Computed values

With r²SCAN, we obtain for Pt3Ag5 (Cmmm) a K0 of 151 GPa. Calculations on TaMoRhCo (Fmmm) with r²SCAN yield a K0 of 263 GPa. Calculations on TiVC2 (P63/mmc) with SevenNet-l3i5 (machine-learned potential) yield a K0 of 282 GPa. With PET-OMat-S (machine-learned potential), we obtain for Nb5TiC6 (C2/m) a K0 of 282 GPa. With PET-OMAD-S (machine-learned potential), we obtain for SrRhZnIn (R3m) a K0 of 51 GPa. With GGA-PBEsol, we obtain for ordered In₀.₅Ga₀.₅P₀.₂₅Sb₀.₇₅ (Amm2) a K0 of 51 GPa. With r²SCAN, we obtain for ZrTiGe2O8 (I-4) a K0 of 222 GPa. Calculations on Pd₆AgAl₂ (Fmmm) with GGA-PBEsol yield a K0 of 177 GPa. With HSE, we obtain for ZrIr₂Ni (P4/mmm) a K0 of 258 GPa. Calculations on ordered Ga₀.₄Al₀.₆P₀.₂Sb₀.₆As₀.₂ (C2) with MACE-MPA-0 (machine-learned potential) yield a K0 of 59 GPa. Calculations on Sr₂NiSbO₆ (Fm3̄m) with GGA-PBEsol yield a K0 of 163 GPa. Calculations on La₆CN₂O₃ (C2/m) with HSE yield a K0 of 127 GPa. With SevenNet-0+D3(BJ) (machine-learned potential), we obtain for ordered Ga₀.₃₇₅Al₀.₆₂₅P₀.₆₂₅As₀.₃₇₅ (Cm) a K0 of 84 GPa. Calculations on ordered Sb₂S₁.₅Se₀.₅Te (R3m) with rVV10 yield a K0 of 39 GPa. Calculations on ordered Ta₀.₂₅Nb₀.₇₅Zn₃ (P6̄m2) with SevenNet-l3i5 (machine-learned potential) yield a K0 of 85 GPa. Calculations on Rb₂LiMnH₆ (P3̄m1) with MACE-MPA-0 (machine-learned potential) yield a K0 of 22 GPa.